Calculated properties

Formula  Space group  System  Theory  Remark  Result
bare (-111) surface of the monoclinic polymorph of ZrO2  -  ordered monolayer of the thiol C10H5F17S (R-SH → RS* + H*, R = 1H,1H,2H,2H-perfluorodecyl, H* on a surface anion), 3.38 molecules per nm², 3 per cell  rev-vdW-DF2  protons moved, so the layer isn't quite the equation's product  no. of gauche bonds in tails 0 per cell; average number of bonds formed with the substrate 1.67 per molecule; mean d(S_mol–Zr_surf) 2.83 Å
211 MAX phase Ti2AlC  -  -  LAK  not checked against measurements  Sharvin conductance per unit area through the (0001) plane 0.187 ×10¹⁵ S/m²; Sharvin conductance per unit area through the (10-10) plane 0.546 ×10¹⁵ S/m²; Sharvin conductance per unit area through the (11-20) plane 0.526 ×10¹⁵ S/m²; Sharvin conductance per unit area through the (10-11) plane 0.542 ×10¹⁵ S/m²; average Sharvin conductance per unit area over all plane orientations 0.458 ×10¹⁵ S/m²
amorphous indium gallium zinc oxide with an atomic ratio of In:Ga:Zn = 2:1:1  -  O atom (neighbours Ga at 1.84 Å (which has 4 O), Zn at 2.19 Å (4 O), In at 2.26 Å (5 O), In at 2.35 Å (5 O); 2.91 Å from the defect) at an O vacancy (charge 0; the missing O was bonded to 2 In, 1 Ga and 1 Zn; nearest metals Ga at 1.7 Å, In at 2.0 Å, In at 2.2 Å, Zn at 2.2 Å and Zn at 3.1 Å), 1 eV broadening, energy scale calibrated to ZnO's measured peak  LAK with a full core hole on r²SCAN geometries  not checked against measurements; a learned potential made the glass; it may ionize in a larger cell  peak absorption cross section at the oxygen K edge (1st peak out of 3) 0.87 Mb; maximum cross-section σ_max of O K-edge absorption peak 2 of 3 1.09 Mb; O K-edge XANES intensity at the top of peak 3 of 3 (as a cross section) 0.69 Mb
amorphous indium gallium zinc oxide with an atomic ratio of In:Ga:Zn = 5:1:6  -  Zn atom (bonded to 4 O; to 5 O without the defect; 3.45 Å from the defect) at an O vacancy holding one H (charge -1; as H on metal; the missing O was bonded to 2 In and 2 Zn; nearest metals In at 1.6 Å, In at 1.9 Å, In at 2.5 Å, Zn at 2.5 Å and Zn at 2.8 Å)  LAK on r²SCAN geometries  such values missed their lab check; a learned potential made the glass; it may ionize in a larger cell; metals trap two of the electrons, and in HSE06 such forms are almost never as stable as charge +1; includes a lasting rearrangement of the glass  C_Q(⁶⁷Zn) 17.4 MHz
Si  Fd-3m  B on Si's site at the extrinsic stacking fault on (111), charge -1  HSE06 on r²SCAN geometries (VASP)  not checked against measurements  segregation energy at the site closest to the fault plane (negative = bound) 0.010 eV; E_seg at the most stable site near the fault, negative for binding 0.008 eV
amorphous In-Ga-Zn oxide (In:Ga:Zn = 2:1:2)  -  Zn atom (bonded to 5 O at 1.93 to 2.23 Å), defect-free, quenched sample 3  r2SCAN  such values missed their lab check; a learned potential made the glass  C_Q(⁶⁷Zn) 35.6 MHz; electric field gradient asymmetry parameter 0.38
GaMe3 adsorbed on bare Ir(111)  -  coverage 0.98 per nm², intact  r²SCAN+rVV10  this method missed its lab check; at best metastable, as a reacted form is lower in r2SCAN+rVV10  Ead (negative values indicate attraction to the surface) -0.57 eV
amorphous TiSi2O6  -  reaction Ti-O + H2O → Ti-OH + H-O of one molecule with one Ti-O bond, at one 1.75 Å bond picked for a low transition state, with the attacked Ti bonded to 4 O, and the leaving O to 2 Ti at an angle of 99° to the bond  PBE0-D3(BJ) on r²SCAN+rVV10 geometries  a learned potential made the glass; the attacked bond doesn't fully break  theoretical HOMO–LUMO gap of the transition-state cell at Γ 5.88 eV; theoretical supercell band gap at Γ in the product state 5.69 eV
in-layer Cu interstitial in free-standing InSe monolayer  -  -  r²SCAN+rVV10  depends on the cell's size; the same atoms are lower as another defect; not checked against measurements  formation energy for charge state q = 0, with μ_Cu from face-centered cubic Cu 1.98 eV
α-cristobalite SiO2(101) with 4.9 single silanols per nm²  -  band of the umbrella of CH3 bonded to N (3 modes per cell) at the reacting site after the step O-H* + Hf(NEtMe)4 → O-Hf(NEtMe)3* + HNEtMe, 1.6 nm² cell  r²SCAN+rVV10  such values missed their lab check in r2SCAN+rVV10; the product may have lower forms  harmonic wavenumber of the lowest mode in the band 1428 cm-1; maximum harmonic wavenumber among the band's modes 1442 cm-1
C54 titanium disilicide  -  Si-site Ge  PBEsol  not checked against measurements  P_min, lowest principal value of the elastic dipole tensor Pij (P > 0 for expansion) 2.2 eV; P2, elastic dipole tensor eigenvalue with P1 ≤ P2 ≤ P3 (positive for expansion) 2.3 eV; largest principal value of the elastic dipole tensor (positive for lattice expansion) 2.6 eV
cubic yttrium oxide  Ia-3  Y-site Si, charge +1, on the Y site with 6 O at 2.25 to 2.33 Å, atom: O with 3 Y at 2.14 to 2.16 Å, 3.0 Å from the defect  r2SCAN  -  net Bader charge on O in the ground state -1.42 e; change in O Bader charge relative to the perfect crystal 0.05 e
W  Im-3m  jump of one solute Hf atom into a neighboring W vacancy, 2.74 Å jump with fractional vector 0.5, 0.5, 0.5  RPBE  not checked against measurements  migration barrier 1.13 eV
ZrO2/SiO2 on Si(001)  -  Si atom (bonded to 4 O at 1.60 to 1.63 Å; 2.5 Å into the amorphous SiO2 from the SiO2/ZrO2 interface nearest the channel's upper face) in a stack  PBEsol ΔSCF on HSE06 geometries  atoms' shifts narrowly missed their lab check; one small model of the interface; the frozen core made Si's shifts 12% too large in test molecules; includes this model's interface dipole  EB − ⟨EB⟩ for Si 2p (average taken inside the Si layer) 3.29 eV; initial-state shift ΔEB of the Si 2p level relative to its mean in the interior of the silicon 1.26 eV; Si 2p final-state shift vs. the mean BE inside the Si layer 2.03 eV
180° domain boundary on (10-10) in wurtzite AlN  -  the zigzag inversion boundary IDB*, at +4% biaxial strain across the polar axis  r²SCAN+rVV10  not checked against measurements; small changes of the gap are unreliable  theoretical band gap (of a single domain, on the supercell's k-mesh) 4.1 eV; theoretical band gap (with the walls, on the supercell's k-mesh) 4.0 eV; VBM shift relative to a single domain 0.06 eV; conduction band minimum relative to that of a single domain -0.03 eV
Zr3Rh5  Cmcm  r2SCAN structure, axes b < c < a  LAK + Boltzmann transport with a constant relaxation time  the same calculation in r2SCAN missed its lab check on Hall coefficients for a constant mean free path; a component's sign depends on the scattering that is assumed  ordinary RH (B ∥ a, B → 0, 295 K) 3.62 ×10⁻¹⁰ m³/C; 295 K ordinary Hall coeff. (low field, B along b, − for electrons, + for holes) 1.64 ×10⁻¹⁰ m³/C; RH (ordinary, B → 0, B ∥ c, T = 295 K, negative if electron-like) 3.26 ×10⁻¹⁰ m³/C; ordinary Hall coefficient R0 in the weak-field limit at 295 K, averaged over directions (negative for electron-like carriers) 2.84 ×10⁻¹⁰ m³/C
amorphous indium gallium zinc oxide with an atomic ratio of In:Ga:Zn = 1:3:2  -  O atom (bonded to 1 In, 1 Ga and 2 Zn; 2.90 Å from the defect) at an O vacancy (charge 0; the missing O was bonded to 1 In, 1 Ga and 1 Zn; nearest metals Zn at 1.5 Å, Ga at 1.6 Å, In at 2.5 Å, Ga at 3.1 Å and Ga at 3.1 Å)  r2SCAN  not checked against measurements; a learned potential made the glass; with the core hole its sign may differ  O 1s binding energy shift in the initial-state approximation, relative to the O mean in the pristine film 0.23 eV; O 1s BE shift (initial state only, same atom, defective minus pristine) -0.22 eV
amorphous HfO2 between TaN(001) electrodes with 4.8 more O per nm²  -  Ta atom (bonded to 5 N at 2.17 to 2.27 Å and 1 Ta at 2.85 Å; 2.1 Å from the defect's centre; 4.5 Å into the electrode from the electrode's outer plane) at an N vacancy (4.4 Å into the electrode from the electrode's outer plane) in a stack  PBEsol ΔSCF on r²SCAN geometries  atoms' shifts narrowly missed their lab check; one small model of the interface; the stack has a lower, rebuilt form  Ta 4f core-level shift relative to the free TaF5 molecule (solid BE from EF, molecular BE from E_vac) -11.72 eV; EB(Ta 4f) − mean EB(Ta 4f, defect-free electrode interior) -0.33 eV; initial-state (IS) core-level shift ΔEIS of Ta 4f, with the mean binding energy inside the electrode of the defect-free system taken as zero -0.46 eV; total minus initial-state Ta 4f core-level shift, both measured from the mean line inside the electrode in the defect-free model 0.13 eV
gas-phase dissociation MoMeF⁺ → MoMe⁺ + F  -  -  ωB97M-V//ωB97X-D3(BJ)  not checked against measurements  dissociation energy at 0 K 4.45 eV
Si-terminated TaSi2(10-12) surface with one Si atom at 4.2 Å depth replaced by Pt  -  -  BEEF-vdW on rescaled rev-vdW-DF2 geometries  the same calculation in rev-vdW-DF2 missed its lab check on pure metals  Pt_Si defect formation energy with chemical potentials from solid Pt and solid Si 1.03 eV
gaseous Ru(N(CH3)2)Cl3  -  -  r²SCAN-D4//ωB97X-D3(BJ)  -  triplet energy relative to the singlet state 16.3 kJ mol⁻¹
CuAu-ordered GaAlAs2  P-4m2  Mo on Al's site, an ordered alloy  DD-RSH-CAM  less sure for a partly filled d or f shell  trap level Et − Ev (+/0) 1.02 eV; trap depth Ec − Et (+/0) 1.01 eV; trap level Et − Ev (0/-) 1.65 eV; trap depth Ec − Et (0/-) 0.38 eV
amorphous InZnO_x (In/Zn = 1/1)  -  Zn atom (neighbours O at 1.89, 1.93 and 1.99 Å; H at 1.66 Å; nearest metal Zn at 2.95 Å; 1.66 Å from the defect) at interstitial H (charge -1; as H on metal; nearest metals Zn at 1.7 Å, In at 1.9 Å, Zn at 2.5 Å, Zn at 3.2 Å and In at 3.3 Å)  r2SCAN  such values missed their lab check; a learned potential made the glass; usually not the lowest form at this charge  C_Q(⁶⁷Zn) 20.6 MHz; electric field gradient asymmetry parameter 0.45
aqueous cleavage of the Si-C bond of Si(OH)3-CH2Cl (a cluster model of a low-k film, as made or after a plasma) by HF  -  3 further explicit waters, etchant at 1 mol/L, associative path  ωB97M-V/SMD//B3LYP-D4  this method missed its lab check; the change with temperature is unreliable  Gibbs energy of activation at 80 °C taken as the largest increase from the reactants or any preceding minimum 157.3 kJ mol⁻¹; base-10 logarithm of the per-bond Eyring rate in s⁻¹ at 80 °C and an etchant concentration of 1 mol L⁻¹ -10.4
AlMe2Cl adsorbed on aminated monoclinic HfO2(001), with 3.8 bridging NH2 and 3.8 bridging OH per nm²  -  coverage 0.95 per nm², intact  r²SCAN+rVV10  the surface is metastable, as it has a lower form  shortest bond from adsorbate Cl to surface Hf 2.85 Å; shortest bond from adsorbate Al to surface O 1.84 Å; shortest H···Cl hydrogen-bond distance (surface N-H donor) 2.55 Å; largest Al-Cl bond length change upon adsorption 0.166 Å; largest Al-C bond length change upon adsorption 0.043 Å
C_Se in free-standing monolayer 2H-MoSe2  -  -  dielectric-dependent range-separated hybrid r²SCAN  a charge is only barely stable; such values missed their lab check  trap level Et − Ev (+/0) 0.05 eV; trap depth Ec − Et (+/0) 2.39 eV; absolute (+1/0) transition level (vacuum level = 0) -5.94 eV
the gas-phase reaction [SrCl2]2 → 2 SrCl2  -  -  CCSD(T)//PBE0-D3(BJ)  not checked against measurements  ΔH_diss(298 K) 249.7 kJ mol⁻¹
amorphous InGaZnO4 (cooled at 270 K/ps)  -  In atom (bonded to 5 O at 2.02 to 2.31 Å), defect-free, quenched sample 7  r²SCAN with semicore states  such values missed their lab check, which had only other elements; a learned potential made the glass  ¹¹⁵In NMR quadrupolar coupling parameter C_Q -286 MHz
LaF3 surface with (0001) orientation  -  reaction La(CH3)* + 2 F* → La vacancy + LaF2(CH3)(g) at a top La atom (originally bonded to 9 F), 1.33 nm² cell  r²SCAN+rVV10  not checked against measurements  E_des(etch product) 6.13 eV
the reaction Mo(CO)(NO)* → Mo(NO)* + CO* on Mo(321)  -  -  harmonic transition-state theory on RPBE//rev-vdW-DF2  a lower path, on which other bonds change too, may exist  base-10 logarithm of the forward reaction rate constant in s⁻¹ at 200 °C 2.7; base-10 logarithm of the forward reaction rate constant in s⁻¹ at 300 °C 4.5; base-10 logarithm of the forward reaction rate constant in s⁻¹ at 400 °C 5.8
polar orthorhombic (Pca2_1) HfO2, Gd on 3.12% of cation sites, Sc on 3.12% of cation sites, compensating O vacancies on 1.56% of O sites  -  stress-free, one quasi-random Hf30GdScO63 cell, uniform polarization reversal with oxygen crossing the cation planes, through Pbcm  r²SCAN+rVV10  not checked against measurements  transition-state energy for polarization switching, relative to the initial polar state 164.8 meV per formula unit; ΔE(reversed − initial), same dopant site occupancy 3.5 meV per formula unit; ferroelectric polarization Ps along c, half of the total reversal 2P_s 67.2 μC/cm²
clean TiN(100) surface  -  Si atom (in H9NSi3; bonded to 4 H and N, and to N of the surface) of reacted trisilylamine (rearranged), coverage 0.86 per nm²  r²SCAN+rVV10  other products may be lower  shortest Si–H bond 1.51 Å; max. Si-H bond distance 1.66 Å; interatomic distance between bonded Si and N atoms 1.96 Å; d(Si–N_surf) 1.89 Å; height along the surface normal, measured from the adsorbate-free slab's topmost heavy atom 1.9 Å